Computed values

At the rev-vdW-DF2 level, the (110) surface of RhPt (space group I41/amd) (8.2 Å film) shows a WF of 5.28 eV.

According to r2SCAN+D3(BJ)-ATM+SOC, tetragonal strontium tin phosphide Sr₄SnP(101) surface (space group No. 123) (4.4 Å thick film) has a WF of 2.19 eV.

According to optB88-vdW, tetragonal intermetallic SrHfIr₂Al(100) surface (space group No. 119) (12.7 Å thick film) has a WF of 3.20 eV.

According to DFT-PBEsol, the (100) surface of BaNiGa3 (space group I4mm) (8.8 Å film) has a WF of 3.44 eV.

According to PBEsol+SOC, tetragonal intermetallic TaNbMoMn(110) surface (space group No. 99) (6.6 Å thick film) has a WF of 4.73 eV.

At the DFT-HSE06 level, a (112̄0)-oriented film of gadolinium diboride (ca. 8 Å thick, outermost gadolinium exchanged for hafnium) shows a WF of 4.12 eV.

According to HISS+SOC, a (100)-oriented film of barium platinum silicide BaPt₄Si₄ (roughly 13 angstroms thick, using the ordered phase's crystallographic axes, outermost platinum atoms replaced by iridium) (remark: doubtful) has a WF of 4.03 eV.

At the DFT-PBEsol level, tetragonal intermetallic Zr₂PdAl(110) surface (space group No. 123) (10.6 Å thick film) shows a WF of 3.95 eV.

According to HSE12+SOC, orthorhombic platinum silicide PtSi₂(001) surface (space group No. 58) (12.5 Å thick film) has a WF of 4.82 eV.

According to HISS+SOC, cubic intermetallic NbCoCuIn(110) surface (space group No. 216) (6.5 Å thick film) (remark: doubtful) has a WF of 4.68 eV.

According to DFT-r2SCAN, tetragonal intermetallic Mn₂FeCo(100) surface (space group No. 139) (6.9 Å thick film) (remark: doubtful) has a WF of 4.50 eV.

At the DFT-HSE06 level, tetragonal intermetallic Pt₅Al(110) surface (space group No. 123) (3.9 Å thick film) (remark: doubtful) shows a WF of 5.48 eV.